{"compound": "polycrystalline CsCl-type IrAl interconnect line with no liner", "system": "2:1 depth:width trench, 295 K, diffuse surface scattering, grain length = wire width", "method": "r2SCAN + a Boltzmann-Landauer line model", "remark": "not checked against measurements; some of the line model's inputs missed their lab checks; the functionals differ widely on the bulk resistivity", "resistivity from phonon scattering [μΩ cm]": 3.15, "resistivity added by wall scattering (10 nm wide trench) [μΩ cm]": 20.4, "resistivity added by wall scattering (20 nm wide trench) [μΩ cm]": 11.2}